Relaxed structures from a DFT study of cyclo[C(CH2)CHCHCHCH] adsorbed on Ir(211) precovered with 3.7 O per nm²

They can include metastable forms and reference structures, such as a clean host or a free molecule. Learned potentials proposed many of the starting structures, and made any amorphous part.

A slab (C6H6Ir72O4), relaxed in rev-vdW-DF2 with the first 36 atoms held:
88
Lattice="10.5678 0 0 -2.1136 10.3543 0 0 0 25" pbc="T T F"
Ir 9.511 0.863 6
Ir 7.397 2.589 6
Ir 5.284 4.314 6
Ir 3.17 6.04 6
Ir 1.057 7.766 6
Ir -1.057 9.492 6
Ir 3.523 0 6.788
Ir 1.409 1.726 6.788
Ir -0.705 3.451 6.788
Ir 7.75 5.177 6.788
Ir 5.636 6.903 6.788
Ir 3.523 8.629 6.788
Ir 5.988 0.863 7.575
Ir 3.875 2.589 7.575
Ir 1.761 4.314 7.575
Ir -0.352 6.04 7.575
Ir 8.102 7.766 7.575
Ir 5.988 9.492 7.575
Ir 0 0 8.363
Ir 8.454 1.726 8.363
Ir 6.341 3.451 8.363
Ir 4.227 5.177 8.363
Ir 2.114 6.903 8.363
Ir 0 8.629 8.363
Ir 2.466 0.863 9.151
Ir 0.352 2.589 9.151
Ir 8.806 4.314 9.151
Ir 6.693 6.04 9.151
Ir 4.579 7.766 9.151
Ir 2.466 9.492 9.151
Ir 7.045 0 9.938
Ir 4.932 1.726 9.938
Ir 2.818 3.451 9.938
Ir 0.705 5.177 9.938
Ir -1.409 6.903 9.938
Ir 7.045 8.629 9.938
Ir 9.495 0.841 10.706
Ir 7.389 2.571 10.71
Ir 5.269 4.299 10.71
Ir 3.154 6.029 10.704
Ir 1.048 7.743 10.71
Ir -1.068 9.467 10.717
Ir 1.382 1.712 11.491
Ir 9.847 3.424 11.514
Ir 7.749 5.153 11.489
Ir 5.632 6.883 11.459
Ir 3.515 8.612 11.455
Ir 1.403 10.343 11.451
Ir 5.991 0.867 12.289
Ir 3.887 2.593 12.271
Ir 1.767 4.314 12.275
Ir -0.36 6.057 12.294
Ir 8.134 7.772 12.338
Ir 5.996 9.482 12.29
Ir 8.45 1.695 13.071
Ir 6.337 3.465 13.099
Ir 4.212 5.21 13.12
Ir 2.113 6.918 13.138
Ir 0.035 8.633 13.113
Ir -2.098 10.352 13.079
Ir 2.482 0.815 13.76
Ir 8.78 4.306 13.818
Ir 6.645 6.036 13.759
Ir 4.573 7.752 13.761
Ir 2.457 9.47 13.76
Ir 0.412 2.549 13.878
Ir 0.789 5.173 14.523
Ir 4.957 1.696 14.645
Ir 2.851 3.447 14.562
Ir 6.976 8.692 14.631
Ir 7.039 0.017 14.67
Ir 9.169 6.799 14.672
O 8.431 8.206 15.802
O 6.173 1.113 16.024
H 9.705 1.483 16.045
C -0.081 2.247 15.975
O 3.926 2.822 15.963
C 8.676 4.097 15.97
O 6.155 9.734 16.041
H 7.834 3.438 16.207
C -0.522 3.606 16.167
C 8.671 5.521 16.411
H 0.834 1.972 16.512
C 0.323 4.736 16.558
C -0.55 5.899 16.725
H 7.795 5.992 16.856
H 1.236 4.601 17.142
H -0.266 6.796 17.273

A slab (C6H6Ir72O4), relaxed in rev-vdW-DF2 with the first 36 atoms held:
88
Lattice="10.5678 0 0 -2.1136 10.3543 0 0 0 25" pbc="T T F"
Ir 9.511 0.863 6
Ir 7.397 2.589 6
Ir 5.284 4.314 6
Ir 3.17 6.04 6
Ir 1.057 7.766 6
Ir -1.057 9.492 6
Ir 3.523 0 6.788
Ir 1.409 1.726 6.788
Ir -0.705 3.451 6.788
Ir 7.75 5.177 6.788
Ir 5.636 6.903 6.788
Ir 3.523 8.629 6.788
Ir 5.988 0.863 7.575
Ir 3.875 2.589 7.575
Ir 1.761 4.314 7.575
Ir -0.352 6.04 7.575
Ir 8.102 7.766 7.575
Ir 5.988 9.492 7.575
Ir 0 0 8.363
Ir 8.454 1.726 8.363
Ir 6.341 3.451 8.363
Ir 4.227 5.177 8.363
Ir 2.114 6.903 8.363
Ir 0 8.629 8.363
Ir 2.466 0.863 9.151
Ir 0.352 2.589 9.151
Ir 8.806 4.314 9.151
Ir 6.693 6.04 9.151
Ir 4.579 7.766 9.151
Ir 2.466 9.492 9.151
Ir 7.045 0 9.938
Ir 4.932 1.726 9.938
Ir 2.818 3.451 9.938
Ir 0.705 5.177 9.938
Ir -1.409 6.903 9.938
Ir 7.045 8.629 9.938
Ir 9.498 0.837 10.707
Ir 7.384 2.572 10.712
Ir 5.275 4.301 10.706
Ir 3.154 6.03 10.722
Ir 1.038 7.75 10.716
Ir -1.073 9.479 10.717
Ir 3.52 8.622 11.447
Ir 1.386 1.731 11.475
Ir 9.849 3.432 11.461
Ir 7.728 5.151 11.531
Ir 5.63 6.869 11.504
Ir 1.393 10.347 11.45
Ir 5.989 0.864 12.272
Ir 3.876 2.59 12.291
Ir 1.77 4.317 12.276
Ir -0.344 6.064 12.288
Ir 8.1 7.775 12.291
Ir 6.009 9.495 12.297
Ir 0.028 0.021 13.13
Ir 8.456 1.701 13.077
Ir 6.342 3.425 13.085
Ir 4.21 5.179 13.086
Ir 2.107 6.919 13.142
Ir 0.01 8.649 13.132
Ir 2.443 0.849 13.757
Ir 8.838 4.294 13.813
Ir 4.553 7.808 13.769
Ir 2.42 9.467 13.755
Ir 0.336 2.528 13.851
Ir 6.655 5.981 13.903
Ir 2.922 3.416 14.647
Ir 0.7 5.206 14.568
Ir -1.399 6.898 14.557
Ir 7.009 8.636 14.557
Ir 4.882 10.315 14.566
Ir 4.914 1.732 14.658
O -0.564 3.588 15.339
O 2.065 4.736 15.824
O 6.268 0.977 15.957
C 6.185 5.407 16.017
O 4.018 2.704 16.082
H 6.542 4.386 16.174
H 5.112 5.544 16.176
C 7.053 6.475 16.34
C 8.519 6.394 16.515
C 6.669 7.892 16.521
C -1.539 7.743 16.595
C 7.881 8.673 16.598
H 9.007 5.5 16.906
H 5.702 8.179 16.934
H -0.559 8.017 16.982
H 7.944 9.688 16.988

A slab (C6H6Ir72O4), relaxed in rev-vdW-DF2 with the first 36 atoms held:
88
Lattice="10.5678 0 0 -2.1136 10.3543 0 0 0 25" pbc="T T F"
Ir 9.511 0.863 6
Ir 7.397 2.589 6
Ir 5.284 4.314 6
Ir 3.17 6.04 6
Ir 1.057 7.766 6
Ir -1.057 9.492 6
Ir 3.523 0 6.788
Ir 1.409 1.726 6.788
Ir -0.705 3.451 6.788
Ir 7.75 5.177 6.788
Ir 5.636 6.903 6.788
Ir 3.523 8.629 6.788
Ir 5.988 0.863 7.575
Ir 3.875 2.589 7.575
Ir 1.761 4.314 7.575
Ir -0.352 6.04 7.575
Ir 8.102 7.766 7.575
Ir 5.988 9.492 7.575
Ir 0 0 8.363
Ir 8.454 1.726 8.363
Ir 6.341 3.451 8.363
Ir 4.227 5.177 8.363
Ir 2.114 6.903 8.363
Ir 0 8.629 8.363
Ir 2.466 0.863 9.151
Ir 0.352 2.589 9.151
Ir 8.806 4.314 9.151
Ir 6.693 6.04 9.151
Ir 4.579 7.766 9.151
Ir 2.466 9.492 9.151
Ir 7.045 0 9.938
Ir 4.932 1.726 9.938
Ir 2.818 3.451 9.938
Ir 0.705 5.177 9.938
Ir -1.409 6.903 9.938
Ir 7.045 8.629 9.938
Ir 9.496 0.838 10.697
Ir 7.404 2.583 10.696
Ir 5.267 4.299 10.707
Ir 3.143 6.035 10.727
Ir 1.047 7.746 10.711
Ir -1.064 9.465 10.736
Ir 3.52 8.617 11.449
Ir 1.403 10.351 11.44
Ir 1.378 1.712 11.482
Ir 9.845 3.421 11.507
Ir 7.746 5.146 11.486
Ir 5.632 6.878 11.46
Ir 5.976 0.868 12.271
Ir 3.876 2.587 12.262
Ir 1.764 4.322 12.282
Ir -0.373 6.034 12.305
Ir 8.134 7.755 12.305
Ir 6.007 9.492 12.285
Ir 0.015 0.001 13.083
Ir 8.456 1.692 13.059
Ir 6.325 3.447 13.092
Ir 4.206 5.212 13.114
Ir 2.124 6.874 13.206
Ir -0.018 8.631 13.175
Ir 2.467 0.849 13.769
Ir 8.749 4.278 13.823
Ir 6.634 5.993 13.752
Ir 4.664 7.792 13.788
Ir 2.463 9.515 13.769
Ir 0.404 2.527 13.88
Ir 0.716 5.086 14.538
Ir 4.943 1.701 14.641
Ir 2.843 3.438 14.578
Ir 6.96 8.697 14.613
Ir 4.932 10.293 14.581
Ir 9.099 6.755 14.7
O 1.323 8.102 14.664
O 8.281 8.219 15.835
O 6.301 1.016 15.95
H 9.691 1.487 16.032
C -0.096 2.254 15.973
O 3.97 2.847 15.969
C 8.628 4.067 15.972
H 7.802 3.387 16.205
C -0.558 3.608 16.189
C 8.586 5.492 16.418
H 0.812 1.979 16.521
C 0.252 4.747 16.605
C -0.644 5.895 16.752
H 7.696 5.936 16.865
H 1.173 4.639 17.181
H -0.381 6.794 17.307

A slab (C6H6Ir72O4), relaxed in rev-vdW-DF2 with the first 36 atoms held:
88
Lattice="10.5678 0 0 -2.1136 10.3543 0 0 0 25" pbc="T T F"
Ir 9.511 0.863 6
Ir 7.397 2.589 6
Ir 5.284 4.314 6
Ir 3.17 6.04 6
Ir 1.057 7.766 6
Ir -1.057 9.492 6
Ir 3.523 0 6.788
Ir 1.409 1.726 6.788
Ir -0.705 3.451 6.788
Ir 7.75 5.177 6.788
Ir 5.636 6.903 6.788
Ir 3.523 8.629 6.788
Ir 5.988 0.863 7.575
Ir 3.875 2.589 7.575
Ir 1.761 4.314 7.575
Ir -0.352 6.04 7.575
Ir 8.102 7.766 7.575
Ir 5.988 9.492 7.575
Ir 0 0 8.363
Ir 8.454 1.726 8.363
Ir 6.341 3.451 8.363
Ir 4.227 5.177 8.363
Ir 2.114 6.903 8.363
Ir 0 8.629 8.363
Ir 2.466 0.863 9.151
Ir 0.352 2.589 9.151
Ir 8.806 4.314 9.151
Ir 6.693 6.04 9.151
Ir 4.579 7.766 9.151
Ir 2.466 9.492 9.151
Ir 7.045 0 9.938
Ir 4.932 1.726 9.938
Ir 2.818 3.451 9.938
Ir 0.705 5.177 9.938
Ir -1.409 6.903 9.938
Ir 7.045 8.629 9.938
Ir 9.504 0.855 10.688
Ir 7.393 2.57 10.704
Ir 5.259 4.307 10.723
Ir 3.155 6.03 10.709
Ir 1.056 7.738 10.726
Ir -1.072 9.472 10.709
Ir 1.397 10.344 11.446
Ir 1.376 1.71 11.479
Ir 9.84 3.425 11.505
Ir 7.745 5.151 11.479
Ir 5.631 6.888 11.46
Ir 3.517 8.618 11.454
Ir 5.977 0.88 12.273
Ir 3.875 2.593 12.26
Ir 1.75 4.292 12.288
Ir -0.35 6.054 12.294
Ir 8.134 7.756 12.303
Ir 6.005 9.496 12.277
Ir 8.448 1.701 13.055
Ir 6.333 3.463 13.093
Ir 0.027 8.628 13.115
Ir -2.109 10.351 13.07
Ir 4.218 5.155 13.176
Ir 2.053 6.915 13.193
Ir 2.454 0.797 13.755
Ir 8.755 4.307 13.82
Ir 6.676 6.012 13.759
Ir 4.655 7.861 13.845
Ir 2.418 9.516 13.767
Ir 0.38 2.517 13.884
Ir 0.696 5.094 14.533
Ir 4.94 1.722 14.644
Ir 2.799 3.347 14.579
O 3.466 6.426 14.619
Ir 6.963 8.7 14.602
Ir 4.933 10.31 14.586
Ir 9.151 6.8 14.682
O 8.323 8.282 15.8
O 6.343 1.064 15.934
H 9.637 1.53 16.041
C -0.133 2.278 15.978
O 3.897 2.76 15.999
C 8.622 4.12 15.969
H 7.787 3.45 16.201
C -0.57 3.644 16.192
C 8.596 5.545 16.41
H 0.767 1.987 16.532
C 0.251 4.773 16.608
C -0.634 5.932 16.751
H 7.708 6.008 16.841
H 1.175 4.659 17.178
H -0.367 6.828 17.31
